DFT results

We ran Boltzmann equation in PET-MAD, on a structure that the potential relaxed and DFT didn't, with Li's mass set to 17 on tetragonal NbCu2LiSe4 in P-42m (temperature: 300, mass of: Li, mass: 17.0) and found that its average lattice thermal conductivity at 300 K from the Boltzmann transport equation (machine-learned potential, mass of one element changed) is 4.23 W/m-K, its largest eigenvalue of the κl tensor at 300 K (Peierls–Boltzmann equation, machine-learned force field, mass of one species rescaled) is 5.52 W/m-K, its Boltzmann-transport lattice thermal conductivity κl along the poorest-conducting direction at 300 K from a machine-learned force field after mass substitution on one element is 1.66 W/m-K, its MLIP-BTE phonon thermal conductivity anisotropy factor (highest/lowest direction) at 300 K with one element's atomic mass modified is 3.33, its average κL at 300 K without isotope scattering (MLIP, BTE, one element's mass altered) is 4.30 W/m-K and its mean relative phonon linewidth at 300 K (BTE, machine-learning potential, one element's mass changed) is 2.28 %.

We ran Boltzmann equation in PET-MAD, on a structure that the potential relaxed and DFT didn't, with Cu's mass set to 16 on CuAlO2 in R-3m (temperature: 300, mass of: Cu, mass: 16.0) and found that its average lattice thermal conductivity at 300 K from the Boltzmann transport equation (machine-learned potential, mass of one element changed) is 61.55 W/m-K, its largest eigenvalue of the κl tensor at 300 K (Peierls–Boltzmann equation, machine-learned force field, mass of one species rescaled) is 75.61 W/m-K, its Boltzmann-transport lattice thermal conductivity κl along the poorest-conducting direction at 300 K from a machine-learned force field after mass substitution on one element is 54.52 W/m-K, its MLIP-BTE phonon thermal conductivity anisotropy factor (highest/lowest direction) at 300 K with one element's atomic mass modified is 1.39, its average κL at 300 K without isotope scattering (MLIP, BTE, one element's mass altered) is 62.20 W/m-K and its mean relative phonon linewidth at 300 K (BTE, machine-learning potential, one element's mass changed) is 0.77 %.

When cubic magnesium gallate (MgGa2O4) in Fd-3m (temperature: 300, mass of: Ga, mass: 52.0) is calculated with Boltzmann equation in PET-OMat, on a structure that the potential relaxed and DFT didn't, with Ga's mass set to 52, the average lattice thermal conductivity at 300 K from the Boltzmann transport equation (machine-learned potential, mass of one element changed) is 18.67 W/m-K, the largest eigenvalue of the κl tensor at 300 K (Peierls–Boltzmann equation, machine-learned force field, mass of one species rescaled) is 18.67 W/m-K, the Boltzmann-transport lattice thermal conductivity κl along the poorest-conducting direction at 300 K from a machine-learned force field after mass substitution on one element is 18.67 W/m-K, the MLIP-BTE phonon thermal conductivity anisotropy factor (highest/lowest direction) at 300 K with one element's atomic mass modified is 1.00, the average κL at 300 K without isotope scattering (MLIP, BTE, one element's mass altered) is 18.90 W/m-K and the mean relative phonon linewidth at 300 K (BTE, machine-learning potential, one element's mass changed) is 1.50 %.

When monoclinic Ca3As2O6 in P21/c (temperature: 300, mass of: As, mass: 209.0) is calculated with Boltzmann equation in PET-MAD, on a structure that the potential relaxed and DFT didn't, with As's mass set to 209, the average lattice thermal conductivity at 300 K from the Boltzmann transport equation (machine-learned potential, mass of one element changed) is 1.13 W/m-K, the largest eigenvalue of the κl tensor at 300 K (Peierls–Boltzmann equation, machine-learned force field, mass of one species rescaled) is 1.28 W/m-K, the Boltzmann-transport lattice thermal conductivity κl along the poorest-conducting direction at 300 K from a machine-learned force field after mass substitution on one element is 1.04 W/m-K, the MLIP-BTE phonon thermal conductivity anisotropy factor (highest/lowest direction) at 300 K with one element's atomic mass modified is 1.23, the average κL at 300 K without isotope scattering (MLIP, BTE, one element's mass altered) is 1.14 W/m-K and the mean relative phonon linewidth at 300 K (BTE, machine-learning potential, one element's mass changed) is 4.17 %.

When cubic AlVFe2 in Fm-3m (temperature: 300, mass of: Al, mass: 9.0) is calculated with Boltzmann equation in PET-MAD, on a structure that the potential relaxed and DFT didn't, with Al's mass set to 9, the average lattice thermal conductivity at 300 K from the Boltzmann transport equation (machine-learned potential, mass of one element changed) is 202.05 W/m-K, the largest eigenvalue of the κl tensor at 300 K (Peierls–Boltzmann equation, machine-learned force field, mass of one species rescaled) is 202.05 W/m-K, the Boltzmann-transport lattice thermal conductivity κl along the poorest-conducting direction at 300 K from a machine-learned force field after mass substitution on one element is 202.05 W/m-K, the MLIP-BTE phonon thermal conductivity anisotropy factor (highest/lowest direction) at 300 K with one element's atomic mass modified is 1.00, the average κL at 300 K without isotope scattering (MLIP, BTE, one element's mass altered) is 230.36 W/m-K and the mean relative phonon linewidth at 300 K (BTE, machine-learning potential, one element's mass changed) is 0.10 %.

When rhombohedral Pt3Ca2O8 in R-3m (temperature: 300, mass of: Pt, mass: 75.0) is calculated with Boltzmann equation in PET-MAD, on a structure that the potential relaxed and DFT didn't, with Pt's mass set to 75, the average lattice thermal conductivity at 300 K from the Boltzmann transport equation (machine-learned potential, mass of one element changed) is 22.99 W/m-K, the largest eigenvalue of the κl tensor at 300 K (Peierls–Boltzmann equation, machine-learned force field, mass of one species rescaled) is 27.08 W/m-K, the Boltzmann-transport lattice thermal conductivity κl along the poorest-conducting direction at 300 K from a machine-learned force field after mass substitution on one element is 14.79 W/m-K, the MLIP-BTE phonon thermal conductivity anisotropy factor (highest/lowest direction) at 300 K with one element's atomic mass modified is 1.83, the average κL at 300 K without isotope scattering (MLIP, BTE, one element's mass altered) is 23.21 W/m-K and the mean relative phonon linewidth at 300 K (BTE, machine-learning potential, one element's mass changed) is 0.70 %.